DFT results

[DFT-PBEsol] clausthalite (PbSe), -2.4% axial strain in the [111] direction: wavenumber of the lowest-lying optical phonon at the Brillouin zone centre (negative if imaginary) = 51.59 cm⁻¹
[DFT-r2SCAN] orthorhombic HfSiGe2O8 in Cmmm: V/N = 9.7 Å3/atom
[r2SCAN+rVV10] monoclinic Zr4Te3Se5 in Cm (remark: doubtful: it includes the strain energy of another functional's geometry): formation energy = -1.37 eV atom⁻¹
[WC] orthorhombic Cs2NaLiZn2Se4 in C222: formation energy = -1.00 eV atom⁻¹
[DFT-r2SCAN] tetragonal Ge5SSe3Te in I4mm: computed direct band gap = 0.519 eV
[DFT-r2SCAN] Rb3NbSeTe3 in R3m, -1.2% biaxial strain in the (0001) plane: wavenumber of the lowest-lying optical phonon at the Brillouin zone centre (negative if imaginary) = 37.85 cm⁻¹, ⟨ε_∞⟩ = 4.548, static refractive index n(0) averaged over directions = 2.133
[DFT-HSE06] GdIr2Ga2 in I4/mmm, +2% uniaxial strain along [001]: computed E_g = 0.00 eV
[EAM (force field)] tetragonal Zr4Al in I4/m: B_0 = 86 GPa
[DFT-PBEsol] trigonal BaCaCu2Zn2 in P-3m1: elastic stiffness constant C33 = 38.81 GPa, elastic stiffness constant C44 = 12.07 GPa, Poisson's ratio (Hill) = 0.391, longitudinal wave speed c_L in a polycrystal = 3.214 km/s, polycrystalline transverse sound velocity = 1.362 km/s, Debye temperature Θ_D from the average sound velocity = 163.2 K
[DFT-PBEsol] tetragonal Ti3RhCo2 in P4/mmm: formation energy = -0.52 eV atom⁻¹
[DFT-r2SCAN] rhombohedral K2H6GeO6 in R-3 (remark: without LO-TO splitting): ω_max(Γ) = 3599 cm⁻¹
[mTASK] half-Heusler NaZnSb: CBM effective mass = 0.06 m_0
[mBEEF] trigonal Ca2YS3 in P-3m1, -3% axial strain in the [0001] direction: density of states within about 0.2 eV of the Fermi energy = 0.240 states/eV per atom, energy relative to the unstrained structure = 5.565 meV/atom, σ (uniaxial, tension positive) = -2.814 GPa
[DFT-PBEsol] monoclinic SrAsH in P21/m: V/N = 21.4 Å3/atom
[r2SCAN+rVV10] monoclinic Cd2Si2P3Sb in C2 (remark: doubtful: it includes the strain energy of another functional's geometry): formation energy = -0.15 eV atom⁻¹
[DFT-HSE06] monoclinic Tl2Ga3P3S3 in Pm, lattice fixed to that of Tl2In3P3S3: computed direct band gap = 0.980 eV